Calculated properties

An O atom (bonded to 1 In, 1 Ga and 1 Zn; 3.16 Å from the defect) at an O vacancy (charge +2; the missing O was bonded to 1 In, 2 Ga and 1 Zn; nearest metals Ga at 2.1 Å, Ga at 2.2 Å, In at 2.5 Å, Zn at 2.8 Å and Ga at 3.7 Å) in InGaZnO$_{4}$ in a low-density amorphous state at 5.53 g/cm³ was studied in DFT (r2SCAN) (remark: not checked against measurements; a learned potential made the glass; without the cell's charged background, about 0.2 eV higher per unit of positive charge; with the core hole its sign may differ), where its initial-state O 1s binding-energy shift (relative to its element's mean in the defect-free film) equals 0.53 eV and its initial-state O 1s binding-energy shift (relative to the same atom without the defect) equals 0.36 eV.